Computed values

Within transition-state theory on optB88-vdW//r2SCAN+rVV10, tetrakis(dimethylamido)hafnium adsorbed on a full inhibitor layer of aniline (bound by aniline + OH* → C6H6N* + H2O; 2.7 per nm²), less one molecule per cell, on OH-terminated amorphous TiO₂ (4.1 OH nm⁻²) (1.46 nm² cell) (remark: not checked against measurements; one patch of a glass that a learned potential made; with estimated vibrations) is found to have a Arrhenius activation energy of molecular desorption (250 °C) of 2.35 eV, a log10 of the rate constant of molecular desorption in s⁻¹ (150 °C) of -5.1, a log10 of the rate constant of molecular desorption in s⁻¹ (250 °C) of 0.3 and a log10 of the rate constant of molecular desorption in s⁻¹ (350 °C) of 3.9. Within transition-state theory on r2SCAN+rVV10, Si(NCO)4 adsorbed on pristine Mo(110) (1.12 nm² cell) is found to have a Arrhenius activation energy of molecular desorption (250 °C) of 5.29 eV, a log10 of the prefactor of molecular desorption in s⁻¹ (250 °C) of 24.3, a log10 of the rate constant of molecular desorption in s⁻¹ (150 °C) of -38.8, a log10 of the rate constant of molecular desorption in s⁻¹ (250 °C) of -26.7, a log10 of the rate constant of molecular desorption in s⁻¹ (350 °C) of -18.6 and a log10 of the rate constant of molecular desorption in s⁻¹ (450 °C) of -12.7.